{"compound": "Cu2HgSiS4", "space_group": "I-42m, No. 121", "system": "at 6 gigapascals", "method": "r2SCAN", "effective mass of electrons [m_e]": 0.21}
{"compound": "LuVPO", "space_group": "Pmma, No. 51", "system": "+2% biaxial strain parallel to (100)", "method": "HSEsol", "calculated bandgap [eV]": 1.0}
{"compound": "Ga2ScAl3N4P2", "space_group": "Cm", "system": "+1% biaxial strain in the (001) plane", "method": "PBEsol", "atomic volume [A^3/atom]": 14}
{"compound": "V4TiC5", "space_group": "R-3m", "system": "-1% biaxial strain in the (0001) plane", "method": "PET-OMAD-S (machine-learned potential)", "strain energy [meV atom⁻¹]": 2.938, "avg. in-plane stress (+ = tension) [GPa]": -5.313}
{"compound": "HfSn2TiS8", "space_group": "C2/m", "system": "+1.2% biaxial strain in the (001) plane", "method": "PBEsol", "calculated bandgap [eV]": 0.0}
{"compound": "AsFBr2", "space_group": "Cm, No. 8", "method": "rev-vdW-DF2", "formation energy [eV atom⁻¹]": -1.2}
{"compound": "GaBr2", "space_group": "Cm", "system": "on the lattice of GaI2", "method": "rev-vdW-DF2", "calculated bandgap [eV]": 3.3}
{"compound": "MgHgPb2P4", "space_group": "I-4, No. 82", "method": "PBEsol+D3", "Hill-averaged shear modulus GH [GPa]": 23.71, "E_VRH [GPa]": 63.21, "elastic stiffness c11 [GPa]": 81.33, "elastic stiffness c12 [GPa]": 56.54, "elastic stiffness c13 [GPa]": 52.19, "elastic stiffness c33 [GPa]": 83.66}
{"compound": "K4SnPb3Br12", "space_group": "I4/m", "method": "MACE-MPA-0+D3(BJ) (machine-learned potential)", "remark": "without LO-TO splitting", "top zone-centre optical mode [cm⁻¹]": 173}
{"compound": "SrCu3InSe4", "space_group": "Ama2, No. 40", "system": "lattice fixed to that of SrCu3InS4", "method": "HSE06", "calculated bandgap [eV]": 1.9}
{"compound": "CoPt7", "space_group": "I4/mmm, No. 139", "method": "r2SCAN", "D(E) averaged from about 0.2 eV below to about 0.2 eV above EF [states/eV per atom]": 1.115, "spin polarisation in the vicinity of the Fermi level [%]": -17.39, "max. atomic spin moment ms [μB]": 2.295}
{"compound": "CSi5", "space_group": "R32", "method": "PBEsol", "bulk modulus B [GPa]": 111}
{"compound": "In4SSe3Te2", "space_group": "R3m", "method": "rev-vdW-DF2", "atomic volume [A^3/atom]": 27}
{"compound": "CsAsF4", "space_group": "C2", "method": "DD-r2SCANH", "calculated minimum direct energy gap [eV]": 8.950}
{"compound": "La4CuO7", "space_group": "C2/m, No. 12", "system": "ε_[100] = -0.8%, uniaxial", "method": "PBEsol", "atomic volume [A^3/atom]": 15}
{"compound": "In5Al3N4As4", "space_group": "R3m", "method": "WC", "remark": "doubtful: it includes the strain energy of another functional's geometry", "formation energy [eV atom⁻¹]": -0.2}